Calculated properties

crystal  case  method  remark  overall barrier (largest rise from any state to a later one, desorption included) [eV]
α-cristobalite SiO2(101) with 4.9 single silanols per nm²  reaction O-H* + In(NMe2)3 → O-In(NMe2)2* + HNMe2 (first ligand exchange), 1.63 nm² cell  RPBE//r2SCAN+rVV10  r2SCAN+rVV10 missed its lab check on barriers; no saddle was found; other bonds change too  0.14